DFT results

formula  space group  functional  theoretical least direct gap by G0W0 with spin-orbit coupling [eV]  theoretical excess of the least direct gap over the band gap by G0W0 with spin-orbit coupling [eV]
PbSO3  P21/m  G₀W₀@r²SCAN (with r²SCAN's spin-orbit coupling added)  4.65  0.00
PbAs2O6  P-31m  G₀W₀@r²SCAN (with r²SCAN's spin-orbit coupling added)  4.94  0.43